Calculated properties

harmonic transition-state theory on RPBE//rev-vdW-DF2 run on reaction Ir(acac)(CO)2* + O* → Ir(CH3C(O)CHC(CH2)O)(CO)2* + OH* on Ir(100), acac: acetylacetonate (remark: no saddle was found on the path) finished: log10 of the forward rate constant in s⁻¹ at 200 °C, per site at unit coverages = 3.7, log10 of the forward rate constant in s⁻¹ at 300 °C, per site at unit coverages = 5.2, log10 of the forward rate constant in s⁻¹ at 400 °C, per site at unit coverages = 6.3, log10 of the backward rate constant in site⁻¹ s⁻¹ at 300 °C and unit coverages = -0.7
r²SCAN run on Al1 Cu3 (Pmmn, no. 59), freestanding 0.64-nm-thick (010)-oriented thin film, with the a axis shorter than b, 5 atomic layers, both faces Al/Cu-terminated, 300 K, current along [100], by projection on atomic spheres finished: layer-resolved ballistic conductance fraction (layer 1 from the top, mixed Al–Cu plane) = 17.6 %, fraction of the ballistic conductance carried by layer 2 from the top (Cu) = 24.7 %, layer-resolved ballistic conductance fraction (layer 3 from the top, mixed Al–Cu plane) = 15.5 %
HISS run on Si monovacancy in the vicinity of the Si0.75Ge0.25(110)/SiO2 interface with Si0.75Ge0.25 biaxially strained to the Si lattice parameter, Si0.75Ge0.25 side of interface 1, d = 0.8 Å, NN = 1 O + 3 Si (remark: one site in one model; includes a wider rearrangement of the stack; not converged with the cell's size; a charge may be bound only by the small cell; the same calculation in HSE06 missed its lab check) finished: U_eff (q = +1) = 0.46 eV
r²SCAN+rVV10 on rev-vdW-DF2 geometries run on bare RuAl(110), ordered monolayer of the carboxylic acid C9H18O2 (R-COOH → RCOO* + ½ H2, R = octyl), 3.19 molecules per nm², 2 per cell (remark: not checked against measurements; r2SCAN+rVV10's magnetism here may be an artefact) finished: monolayer formation energy per molecule from the uncoated substrate and the vapor (negative values favorable) = -1.88 eV, bare-substrate work function = 4.81 eV